Computed values

Crystal & Symmetry & System & Functional & Result \\
\hline
neodymium scandium oxide (NdScO3) & No. 62 & - & r²SCAN+rVV10 & formation enthalpy -3.85 eV/atom \\
rock-salt SnAs & Fm-3m & - & r2SCAN & shear modulus 43 GPa; elastic modulus 108 GPa \\
Mg-In compound Mg9In & No. 187 & (0001) face, slab: large & the study of adsorption in BEEF-vdW (on RPBE's structures) & BEEF-vdW error estimate for E_ads(Cl) 0.26 eV \\
potassium terbium telluride (KTbTe2) & No. 166 & - & r2SCAN & formation enthalpy -1.67 eV/atom \\
lithium uranium oxide (LiU3O8) & No. 174 & - & HSE06 & atomic volume 14.2 Å³ per atom \\
La-Mg-Al compound La6Mg22Al & No. 225 & - & r2SCAN & formation enthalpy -0.10 eV/atom \\
magnesium scandium telluride (MgSc2Te4) & No. 12 & - & HSE06 & atomic volume 29.1 Å³ per atom \\
Sc-Ni-Cu compound Sc11Ni4Cu9 & No. 123 & - & r²SCAN+rVV10 & atomic volume 15.8 Å³ per atom \\